Formula; Functional; Remark; Shortest distance to an Al atom at the transition state of the lowest-barrier hop [Å]; z_TS − z_top(clean) for the lowest-barrier hop [Å]; Bader charge at the transition state of the lowest-barrier hop [e]; Magnitude of the adatom's Hirshfeld magnetic moment (spin only) at the easiest hop's transition state [μB]
isolated Cu adatom on Al(111) whose top layer contains Bi at a fraction of 1/4; r²SCAN+rVV10; the added element's arrangement is assumed; 2.36; 0.63; -0.76; 0.00